r2SCAN predicts that polar orthorhombic (Pca21) Hf$_{0.5}$Zr$_{0.5}$O$_2$ with Te on 6.25% of the cation sites (fully relaxed, one Hf$_{15}$Zr$_{15}$Te$_2$O$_{64}$ SQS, uniform shift-across (SA) switching path through Pbcm, O passing through the cation planes) (remark: the same calculation in r2SCAN+rVV10 missed its lab check; real films switch at far lower fields) has an intrinsic coercive field from max. dE/dP along the path, forward switching of 18.2 MV/cm and an intrinsic coercive field from max. dE/dP along the path, backward switching of 18.3 MV/cm.
HSE06 gives Co$_\text{Hf}$ in ordered Hf$_{0.5}$Zr$_{0.5}$O$_2$ (Pc) (M$_{tot}$ = 4 μ_B at q = +1, M$_{tot}$ = 5 μ_B at q = 0, metastable state at q = +1) (remark: the same atoms are lower as another defect; may be a broken-symmetry spin state; the host also self-traps holes; from an extrapolated curve; such barriers missed their lab check, and real ones can be far lower) a classical h⁺ capture barrier (CCD curve crossing, q$_{initial}$ = 0) of 0.09 eV and a nonradiative hole capture barrier in the Marcus approximation, charge state 0 before capture of 0.10 eV.
transition-state theory on ωB97M-V//r2SCAN+rVV10 gives the reaction [C4H9O3P]H* + MoO2Cl2 → [C4H9O3P]MoO2Cl* + HCl at a full inhibitor layer of butylphosphonic acid (bound by BuPO3H2 + OH* → PC4H10O3* + H2O; 3.4 per nm²), less one molecule per cell, on a-SiO$_2$ (4.1 OH/nm²) (1.45 nm² supercell, gas pressure 10 Pa) (remark: not checked against measurements; a chelated product may be lower; one patch of a glass that a learned potential made; the slab has a lower form; with estimated vibrations) an E$_A$ (Arrhenius) for volatile product desorption at 400 °C of 0.29 eV and a log10 of the desorption rate constant of the gaseous product in s⁻¹ at 400 °C of 12.9.
RPBE predicts that adsorbed Ir cluster of size n = 4 on Co(0001) (remark: the same calculation in r2SCAN+rVV10 missed its lab check; reactions weren't searched for, so a lower one may exist) has an energy of the surface-bond-breaking configuration relative to the lowest-energy intact configuration of -0.05 eV.
r2SCAN predicts that Cr on Ga's site in InGaZnO4 (P2/m) (with its cations ordered, in its lowest form at each charge) (remark: the supercell may bias an open shell's anisotropy; not checked against measurements) has a dE_f/dε_∥ ((001) biaxial strain, tension positive, charge state +2, E$_F$ = E$_{VBM}$) of 99 meV/% and a ∂E$_{form}$/∂ε for [100] uniaxial loading with free lateral relaxation, tensile strain positive, charge +2, Fermi energy at the VBM of 5 meV/%.
r2SCAN + transition-state theory with r2SCAN vibrations predicts that Rh$_2$Si (Pnma) (no deviation from stoichiometry) (remark: this method missed its lab check on diffusion in compounds; a lower path may exist) has an activation energy for net-transport (non-tracer) diffusion of whole formula units along the b axis at 300 °C of 3.81 eV, a log10[D$_f$.u. (cm² s⁻¹)] for net mass transport, not tracer diffusion, at 100 °C, ∥ b of -51.5, a log10[D$_f$.u. (cm² s⁻¹)] for net mass transport, not tracer diffusion, at 300 °C, ∥ b of -33.5, a log10[D$_f$.u. (cm² s⁻¹)] for net mass transport, not tracer diffusion, at 400 °C, ∥ b of -28.5, a D$_0$ for net transport of whole formula units (not tracer), ∥ b of 1 cm²/s and an activation volume of the effective mass-transport diffusion coefficient of complete formula units, non-tracer, ∥ b of 1.25 atomic volumes.
HSE06 on r2SCAN geometries predicts that an O atom (bonded to 2 In and 1 Zn; to 3 In and 1 Zn without the defect; 2.37 Å from the defect) at an O vacancy (charge 0; the missing O was bonded to 3 In and 1 Ga; nearest metals In at 2.0 Å, In at 2.1 Å, In at 2.3 Å, Ga at 2.6 Å and In at 3.5 Å) in amorphous multicomponent oxide with In, Ga and Zn cations in a mole ratio of 5:1:3 (remark: such values missed their lab check; a learned potential made the glass; it may ionize in a larger cell) has a ¹⁷O QCC (C_Q) of 4.83 MHz.
r2SCAN-D4//PBE0-D3(BJ) gives the gas-phase reaction [In(OtBu)3]2 → 2 In(OtBu)3 (remark: not checked against measurements) a dissociation enthalpy (T = 298 K) of 226.6 kJ mol⁻¹.